Simulation summary

Nb4VCrC2N4 in Cm was studied in AM05, where its ΔEf equals -0.93 eV atom⁻¹.
Ba₃O₉SnTi₂ in P-3m1 was studied in DFT (PBEsol), where its bulk elastic modulus equals 170 GPa.
Within PBEsol+D3, Ag₃F₇Sn in Cm is found to have a volume per atom of 13.8 Å³ per atom.
Al₂Bi₃GaH₃Rb₃ in R3 (under uniaxial strain of +3% in the [1-100] direction) was studied in HSE06 hybrid DFT (remark: without LO-TO splitting), where its highest-frequency Γ mode without LO–TO splitting equals 1605 cm^-1.
TiNb4 in R-3m was studied in r2SCAN meta-GGA, where its N(E) within ~0.2 eV of EF equals 1.404 states/eV per atom.
Within DFT-LDA, NbCu4 in I4/m (remark: without LO-TO splitting) is found to have a highest-frequency Γ mode without LO–TO splitting of 274 cm^-1.
AsCsRb₂ in Fm-3m was studied in PET-OMat-S (machine-learned potential), where its GH equals 5.32 GPa, its aggregate Young's modulus Y (VRH) equals 13.91 GPa, its elastic modulus C11 equals 16.50 GPa, its elastic modulus C12 equals 9.82 GPa, its elastic modulus C44 equals 7.27 GPa and its Poisson's ratio (Voigt–Reuss–Hill average) equals 0.307.
Cd₃HgSe₃Te in P3m1 was studied in DFT (PBEsol), where its volume per atom equals 29.7 Å³ per atom.
B₂CaO₆Si in R-3 (+1% equibiaxial strain in (11-20)) was studied in HSE06 hybrid DFT, where its calculated minimum direct band gap equals 7.933 eV.
Within DFT (PBEsol), Mg₃S₂SeTe₃Zn₃ in Cm (uniaxially strained by +2% along [010], zero transverse strain) is found to have an E_strain of 2.586 meV/atom and a σ_uniaxial (tensile > 0) of 1.571 GPa.
As₄SiSnZn₂ in I-42m (+0.8% equibiaxial strain in (001)) was studied in HSE06 hybrid DFT, where its lattice parameter along the a axis equals 5.756 Å, its c equals 11.41 Å, its density equals 5.071 g/cm^3, its average nearest-neighbor distance equals 2.436 Å, its shortest Si–neighbor distance in the first coordination shell equals 2.384 Å and its d_max from Si to its first coordination shell equals 2.384 Å.
MgTe₃Zn₂ in Imm2 was studied in r2SCAN meta-GGA (remark: without LO-TO splitting), where its highest-frequency Γ mode without LO–TO splitting equals 262 cm^-1.
CdMgO₄Zn₂ in P-42m was studied in DFT (PBEsol), where its bulk elastic modulus equals 127 GPa.
Within r2SCAN meta-GGA, Al₃Rh₄W in P4/mmm is found to have a N(E) within ~0.2 eV of EF of 0.298 states/eV per atom.
Within DD-RSH-CAM, C₂K₂MgO₆ in R-3m is found to have a calculated band-gap energy of 9.39 eV.
Ti2SSeTe2 in P3m1 was studied in rVV10, where its volume per atom equals 24.9 Å³ per atom.
Mo₃Pd in Pm-3n (using the Nb₃Pd cell parameters) was studied in PBEsol+SOC, where its calculated band-gap energy equals 0.00 eV.
Within DFT (PBEsol), CrPb₂ in P6₄22 (remark: doubtful) is found to have a N(E) within ~0.2 eV of EF of 0.624 states/eV per atom.
Within AK13, AlAsOZn in Pca2₁ is found to have an orientationally averaged electronic relative permittivity εr,∞ of 6.445 and an orientationally averaged refractive index in the long-wavelength limit of 2.539.
Within r2SCANh, GdO₄Sb in P2/c is found to have a magnetic moment per atom of 1.17 μB per atom.
GeMg₄Mn₄Si₃ in I4mm (under uniaxial strain of +0.5% in the [110] direction) was studied in DFT (PBEsol) (remark: not the ground state), where its N(E) within ~0.4 eV of EF equals 0.548 states/eV per atom, its spin polarisation of the electronic states near the Fermi level equals -10.28 %, its largest atomic spin magnetic moment equals 1.803 μB, its E_strain equals 0.126 meV/atom and its σ_uniaxial (tensile > 0) equals 0.524 GPa.
AlCuTi in Imma was studied in SOGGA, where its magnetic moment per atom equals 0.29 μB per atom.
Within vdW-DF2, La₂O₄Zn in I4/mmm is found to have a reciprocal of the direction-averaged inverse hole effective mass of 0.781 m0.
Within HSE06 hybrid DFT, Be₂CdSe₄Zn in I-4 is found to have a ΔEf of -0.85 eV atom⁻¹.